DFT results

Crystal & Symmetry & Case & Functional & Remark & Result \\
\hline
AgAu$_{4}$Pt & Cmmm & neutral silver vacancy, 36 atoms per supercell, pure elements as reference & r²SCAN & - & E$_{f}$ 0.93 eV \\
Cu$_{2}$Ni$_{3}$La & P6/mmm & neutral copper vacancy, 36-atom supercell & HSE06 & - & N(E) within ~0.4 eV of E$_{F}$ 0.350 states/eV per atom \\
NbV$_{3}$Ta$_{3}$ & R$\bar{3}$ & - & r²SCAN & - & N(E) within ~0.4 eV of E$_{F}$ 1.492 states/eV per atom; ΔE$_{mix}$ vs. R$\bar{3}$ Ta$_{6}$Nb and R$\bar{3}$ V$_{6}$Nb 17.57 meV atom⁻¹ \\
SnGe$_{6}$S$_{3}$Te$_{4}$ & Cm & iodine-on-sulfur substitution (next to 3 Ge), 1 in every 6 substituted & r²SCAN & doubtful: it includes the strain energy of another functional's geometry & substitution energy 0.85 eV \\
AgScP$_{2}$Se$_{6}$ & - & sheet & LDA & - & ionization potential 5.91 eV \\
CuMgNaF$_{6}$ (11$\bar{2}$0) & P312 & 7.7 Å thick film & PBEsol & - & net magnetization 0.07 μ_B/atom \\
diamond cubic silicon & - & niobium at a substitutional site, 1 in every 32 substituted & PBEsol & - & calculated gap between the highest occupied and lowest unoccupied levels 0.000 eV \\
BiSc$_{2}$SbO$_{8}$ (010) & Cmmm & 3.5 Å thick film & HSE06 & - & surface energy per unit area 0.96 J m-2 \\
NbMo2CrC2 & P3m1 & Ta substituting for Nb, 1 in 4 & TASK & doubtful: the average over energy may be far from the value at the Fermi level itself, and can even change the other way & N(E) within ~0.4 eV of E$_{F}$ 0.528 states/eV per atom \\
W$_{27}$TaTi$_{8}$ & P3m1 & - & OFR2 & - & N(E) within ~0.4 eV of E$_{F}$ 0.751 states/eV per atom \\
ε-Fe$_{3}$Ge (10$\bar{1}$1) & - & 15.1 Å thick film & r²SCAN & doubtful & work function 4.05 eV \\
indium bismuthide & P4/nmm & - & SOGGA & - & N(E) within ~0.4 eV of E$_{F}$ 0.356 states/eV per atom \\
Ag$_{2}$AuPt (11$\bar{2}$0) & P$\bar{6}$m2 & 8.4 Å thick film & MACE-MPA-0 (machine-learned potential) & - & surface energy per unit area 1.07 J m-2 \\
KC$_{2}$N$_{2}$I & C2/m & neutral nitrogen vacancy, 24 atoms per supercell, pure elements as reference & SevenNet-0 (machine-learned potential) & - & E$_{f}$ 4.33 eV \\
Ga3B3NAs5 & P2 & Sn substituting for As (site 1 of 3), 1 in 10 & PBEsol & - & calculated gap between the highest occupied and lowest unoccupied levels 0.000 eV \\
dicopper tin trisulfide & - & (010) film, thickness ≈ 11 Å, indices referred to the ordered cell, Te substituted for the outermost S & MS0 & - & work function 4.03 eV \\